First-principles data

aqueous [Y(C2H5O7P2)(OH)(H2O)6]⁻ ion, dodecahedral, singlet, ligand bound by 1 phosphoryl O, protonated at alcohol O and phosphoryl O; ligand, in any protonation state: 1-hydroxyethane-1,1-diphosphonate by ωB97M-V/SMD//B3LYP-D4 with no outer waters → Wiberg bond order from Y to the ligand's phosphoryl O 0.47, yttrium–hydroxo Wiberg bond order (WBO) 0.62, minimum yttrium–water Wiberg bond index 0.23, highest Wiberg bond index (WBI) between Y and a coordinated water molecule 0.31